First-principles data

- Rb5LiO2Te (P4/mmm, #123), self-trapped hole (STH): r2SCAN+rVV10 self-trapping energy 0.21 eV, trap level above the valence band edge 0.60 eV, distortion energy E_dist 0.39 eV
- ZnWN2 (P63/mmc, #194), self-trapped hole (STH): r2SCAN (remark: no self-trapped carrier was found) self-trapping energy 0.00 eV